Computed values

According to hybrid DFT (HSE06), the N–N complex (N_O–N_O) in monoclinic ZrO₂ [#14] (charge +1, spin 1/2, on the O site with 3 Zr at a mean 2.09 Å and the O site with 3 Zr at a mean 2.09 Å, about C1 symmetry, nucleus: Zr with 5 O at 2.10 to 2.19 Å and 2 N at 2.11 to 2.21 Å, 2.11 Å from the atom with the most spin) (remark: the isotropic part is numerically unsure by about 3 MHz; the isotropic part lacks core polarization) has an a_iso(⁹¹Zr) of 5.06 MHz. At the DD-PBE0 on HSE06 geometries level, the Mg–N complex (Mg_Hf–N_O) in ordered Hf₀.₅Zr₀.₅O₂ [#7] (polar orthorhombic phase, Hf and Zr in alternate (001) planes, charge +2, spin 1/2, on the O site with 2 Hf and 1 Zr at a mean 2.11 Å, about C1 symmetry, nucleus: Zr with 7 O at 2.09 to 2.29 Å, 3.02 Å from the atom with the most spin) (remark: the isotropic part is numerically unsure by about 3 MHz; the isotropic part lacks core polarization) shows an a_iso(⁹¹Zr) of -21.6 MHz.